amorphous SiO₂ with 4.1 OH/nm², reaction O-H* + Hf(NO3)4 → O-Hf(NO3)3* + HNO3 at a full inhibitor layer of bis(dimethylamino)dimethylsilane (bound by SiMe2(NMe2)2 + H* → SiC4H12N* + C2H7N; 2.1 per nm²), less one molecule per cell,, surface cell area 1.45 nm², p = 10 Pa
functional: transition-state theory on rev-vdW-DF2//r²SCAN+rVV10
remark: not checked against measurements; one patch of a glass that a learned potential made; the reference layer relaxed to a lower form; the slab has a lower form; with estimated vibrations
kB T² d ln k/dT for the reaction from the adsorbed state at 250 °C: 0.26 eV
base-10 logarithm of the unimolecular rate constant from the adsorbed state in s⁻¹ at 250 °C: 8.7
decadic logarithm of the reverse reaction rate constant, k in s⁻¹, at 250 °C: 13.0
log10 of the reaction probability at 250 °C: -3.9